PdCo$_2$Fe$_2$Ni$_2$ (space group Cm), R3m order with 0% unlike pairs / hybrid DFT (HSE06) (remark: doubtful: it includes the strain energy of another functional's geometry) / relative energy vs. the Pm ordering with 46% heteroatomic pairs: 61.41 meV atom⁻¹
As2TeSeBr2 (space group Pm), Pm order with 62% unlike pairs / rVV10 / relative energy vs. the Pm ordering with 46% heteroatomic pairs: 118.1 meV atom⁻¹
ZnAl2SnN4 (space group Pm), Pm order with 62% unlike pairs / PET-OMat-S (machine-learned potential) / relative energy vs. the Pm ordering with 46% heteroatomic pairs: -1.929 meV atom⁻¹